DFT results

According to DFT (r2SCAN), beryllium incorporated on the yttrium sublattice in rhombohedral YOF has a Bader charge on Be for defect charge state q = +3 of 1.78 e, a Bader charge on Be for defect charge state q = +1 of 1.77 e and a Bader charge on Be for defect charge state q = -1 of 1.76 e.